DFT results

At the HSE06 ΔSCF on r²SCAN geometries level, Sr on Hf's site in HfZrO4 (Pc) (polar orthorhombic phase, Hf and Zr in alternate (001) planes, charge 0, atom: Hf with 8 O at 1.99 to 2.58 Å, 3.7 Å from the defect) (remark: such values missed their lab check, which had only other elements; the frozen core may make Hf's shifts 10 to 20% too large) shows a core-level Hf 4f binding-energy shift (relative to the perfect crystal) of 0.17 eV.
At the r²SCAN ΔSCF on r²SCAN+rVV10 geometries level, a C atom (in C4H10Al; bonded to 3 H and C, and to Cu of the surface; one of 2 alike) of reacted AlEt3 (split into C4H10Al (on Cu and O) and C2H5O (with O from the slab, with no bond to the surface)) on pristine Cu2O(111) (adsorbate coverage of 0.81 per nm²) (remark: its lab check passed, but had no case like this; another termination may be more stable; the surface is metastable, as it has a lower form; other products may be lower) shows a core-level C 1s binding energy (from the vacuum level of the adsorbate-free surface, calibrated to one measured line) of 290.29 eV.
According to HSE06 on r²SCAN geometries, a Ga atom (bonded to 4 O at 1.84 to 1.87 Å) in InGaZnO4 (amorphous, quench rate = 3 K/ps) (pristine, quenched model 6) (remark: such values missed their lab check; a learned potential made the glass) has a quadrupole coupling C_Q of ⁷¹Ga of 11.4 MHz.
According to r²SCAN+rVV10//rev-vdW-DF2, the elementary step N2H4(ad) → NH2NH(ad) + H(ad) on acac-modified Ir(211) (ligand density 1.6 nm⁻²) (1.82 nm² cell, acac: acetylacetonate) (remark: the same calculation in rev-vdW-DF2 missed its lab check on clean surfaces' barriers; the layer has a lower arrangement that the search missed; the layer rearranges into a lower form than its reference; the search may have missed a lower arrangement of the layer; the clean surface's cell may differ in width) has an energy of the transition state less that on the clean surface, both relative to the gas of 0.10 eV.